Computed values

Li3AlMo2O6(AsO4)2 in P-1 | DFT-r2SCAN | shear modulus G: 48 GPa | E: 122 GPa
AlGe2Sb in I-42d | r2SCAN+rVV10 | minimum Grüneisen parameter of zone-center modes above 50 cm⁻¹: -2.00 | mode Grüneisen parameter of the highest-frequency zone-center phonon: 1.23 | dω/dP of the highest Raman-active mode: 7.53 cm⁻¹ per GPa | frequency shift per unit pressure of the highest Gamma-point phonon: 7.53 cm⁻¹ per GPa | frequency of the highest optical mode at q = 0 neglecting LO–TO splitting: 373 cm-1 | bulk modulus from hydrostatic compression: 61 GPa
ScCrC2 in Pmmn | DFT-r2SCAN (remark: the magnetic order is undecided) | magnetic moment per atom: 0.3 μB/atom
Sc4ZnIn3 in Im-3m | DFT-r2SCAN | formation energy from the elements: -0.5 eV atom⁻¹
Pb3Ti2O7 in I4/mmm | MPB, on r2SCAN with the gap of HSE06 | shortest anomalous-dispersion wavelength λ_min of a waveguide: 644 nm
Ba2Ge3O8 in C2/m | DFT-r2SCAN | formation energy from the elements: -2.2 eV atom⁻¹
Mn3Co4Sn in I4/mmm | DFT-r2SCAN | formation energy from the elements: -0.1 eV atom⁻¹
Sc3AlO6 in R-3, element: O, site: O2 | BSE on r2SCAN | redshift of the first oxygen K-edge peak from the conduction band onset by the Bethe-Salpeter equation: 1.2 eV | X-ray linear dichroism (XLD) at the oxygen K edge: 0.69 Mb
(3 1 0)-oriented Ti4VN4 surface in I4/m | DFT-r2SCAN | surface energy per unit area: 1.7 J/m²
ordered Ba0.5Sr0.5 in Cmmm | G0W0@r2SCAN | G0W0 electron lifetime at 2 eV: 2.04 fs | G0W0 electron inelastic scattering length at 2 eV: 0.9 nm | G0W0 electron inelastic scattering length at 5 eV: 0.3 nm | G0W0 hole lifetime at 2 eV: 1.2 fs | inelastic mean free path (IMFP) of 2 eV holes from G₀W₀: 0.7 nm
ordered Mg0.75Zn0.25O in Pmn21 | AMSET without the carriers' screening of phonons (r2SCAN's bands fitted to HSE06's, with spin-orbit coupling) | polar optical phonon (POP) fraction of intrinsic hole scattering at 900 K: 75 % | ratio of the maximum p-type power factor along the best axis to the worst-axis power factor at the same carrier concentration (AMSET, 900 K): 1.9 | (S²σ)_max for hole doping along the highest-PF axis (AMSET, T = 900 K): 1.6 μW/(cm K²) | p-type conductivity at p = 10¹⁹ cm⁻³ and 900 K (AMSET): 0.00 S/cm | AMSET carrier mobility at a p-type doping level of 10¹⁹ cm⁻³ and T = 900 K: 0.0 cm²/Vs
Cu3SiS4 in I-42m | DFT-r2SCAN | shear modulus G: 34 GPa | E: 91 GPa
BaSnSb2 in I4/mcm, (110) surface | r2SCAN+rVV10 | E_vac − EF: 2.5 eV
stannite-type Cu2HgSnTe4, wavelength: 250, thickness: 10 | DFT-PBEsol | solar absorptance αs (flat surface): 61 % | visible light transmittance of a film 10 nm thick: 39 % | hyperbolic window width ΔE: 0.00 eV | polarization contrast in reflectance at 250 nm: 6 points
(0001)-oriented Fe2Co3Ga surface in P-3m1 | DFT-r2SCAN | surface energy per unit area: 2.6 J/m²
Ba2TeBr2 in P-3m1 | r2SCAN+rVV10 | mass density: 4.70 g cm⁻³ | decomposition energy ΔEd (compound minus competing phases): 32 meV/atom | cohesive energy per atom: 4.33 eV atom⁻¹
Bi2O2(SO4) in C2/c | DFT-HSE06 | calculated minimum direct band gap: 4.48 eV | mass density: 7.59 g cm⁻³ | decomposition energy ΔEd (compound minus competing phases): -21 meV/atom
ZnSb2O6 (zinc antimonate) in P42/mnm | DFT-r2SCAN | largest principal value of the r2SCAN BTE lattice thermal conductivity tensor at 300 K: 20.03 W/m·K
Cs12S3I5 in P-1 | r2SCAN+rVV10 | atomic volume: 55 Å3/atom
(CS2)(S12) in R-3m | HSE06+D3 | calculated minimum direct band gap: 3.51 eV | mass density: 2.06 g cm⁻³ | decomposition energy ΔEd (compound minus competing phases): 78 meV/atom
RaAl(BO3)F2 in P-62c | DFT-HSE06 | calculated bandgap energy: 7.7 eV
ordered Hg0.25Zn0.75Se in Pmn21 | DFT-HSE06 | calculated minimum direct band gap: 1.70 eV
Pd3P2S8 (palladium thiophosphate) in P-3m1, (0001) surface plane | r2SCAN+rVV10 | ionisation energy: 6.7 eV
La3Rh4Ge4 in Immm | DFT-r2SCAN | bulk elastic modulus: 119 GPa